Calculated properties

Q: What does r2SCAN+rVV10 give for monoclinic tellurium disulfide (TeS2) [#5] (at 3 GPa)?
A: The distance from sulfur to the furthest atom in its first coordination sphere is 2.075 Å and the ΔV/V is -12.66 %.